DFT results

MS-B86bl run on BaIn2 [P6/mmm, #191] finished: enthalpy of formation = -0.5 eV per atom
DFT (PBEsol) run on CaMgSe2 [R-3m, #166] finished: static k value = 14
DFT (PBEsol) run on alpha-PbO2-type GeO2 [Pbcn], +1.8% shear strain between [001] and [010] finished: lowest Γ-point phonon frequency excluding acoustic modes (imaginary reported as negative) = 185.7 cm^-1
HSE06 hybrid DFT run on Cu7AgP4 [P-43m] finished: DOS within ~0.4 eV of E_F = 0.336 states/eV per atom, maximum phonon frequency at Γ (simulation cell) = 338.6 cm^-1, mixing enthalpy with respect to Fm-3m Cu2P and Fm-3m Ag2P = 26.44 meV/atom
HSE06 hybrid DFT run on YMoN3 [Pmc2_1, #26] finished: calculated direct band gap = 2.674 eV
revTPSS run on AgCdIrH6 [F-43m], on the lattice of NaCdIrH6 finished: calculated band gap = 2.5 eV
DFT (PBEsol) run on Hf3Ru2Pt [P4/mmm, #123], cell parameters taken from Hf3Ru2Ni finished: lowest Γ-point phonon frequency excluding acoustic modes (imaginary reported as negative) = 67.35 cm^-1
DFT (PBEsol) run on ZrAuGa2 [P4/mmm, #123] (remark: without LO-TO splitting) finished: ω_max(Γ) = 227 cm^-1
HISS run on ordered In0.8Al0.2As0.8Sb0.2 [R3m, #160], shear strain of +2.25% between the [1-100] and [11-20] directions finished: calculated direct band gap = 0.850 eV, elastic strain energy = 1.666 meV/atom, shear stress σ_s = 0.846 GPa
DFT (PBEsol) run on Mo2TiSi3 [Amm2, #38] finished: θ_D from the mean sound velocity = 573.5 K
r2SCAN+D3(BJ)-ATM run on BaCdOS [P6_3mc, #186] (remark: without LO-TO splitting) finished: ω_max(Γ) = 526 cm^-1
PET-OMAD-S (machine-learned potential) run on cotunnite (PbCl2) finished: VRH shear modulus G = 9.40 GPa, isotropic Young's modulus in the Voigt–Reuss–Hill (VRH) scheme = 25.08 GPa, Poisson's ratio (Voigt–Reuss–Hill average) = 0.335, isotropic aggregate V_P = 2.509 km s⁻¹, aggregate shear-wave velocity V_S = 1.251 km s⁻¹, θ_D from the mean sound velocity = 141.7 K; vs lab value: shear modulus = 10.24 GPa (orthorhombic, 298 K, Hill average of single-crystal constants, Brillouin scattering elastic constants), Poisson's ratio = 0.342 (orthorhombic, 298 K, Hill average of single-crystal constants, Brillouin scattering elastic constants), longitudinal speed of sound = 2.698 km/s (orthorhombic, single crystal, 298 K, isotropic Hill average from single-crystal elastic constants, Brillouin scattering), transverse speed of sound = 1.323 km/s (orthorhombic, 298 K, isotropic Hill average from single-crystal constants, Brillouin scattering elastic constants), Debye temperature = 148.7 K (orthorhombic, single crystal, 298 K, from elastic constants, isotropic Hill average from single-crystal elastic constants, Brillouin scattering)
r2SCAN meta-GGA run on Mo4GeSi7 [Pmm2] finished: DOS within ~0.4 eV of E_F = 0.100 states/eV per atom
DFT (PBEsol) run on spinel CdIn2O4 [Fd-3m, #227], -0.5% uniaxial strain parallel to [001] (remark: without LO-TO splitting) finished: ω_max(Γ) = 582 cm^-1
HSE06 hybrid DFT run on Sr4Ag [Pm-3m, #221] finished: isotropic aggregate V_P = 3.007 km s⁻¹, aggregate shear-wave velocity V_S = 1.714 km s⁻¹, θ_D from the mean sound velocity = 153.0 K
HSE06 hybrid DFT run on ordered Cs0.5Rb0.5I0.5Br0.5 [Imm2, #44] finished: calculated band gap = 4.7 eV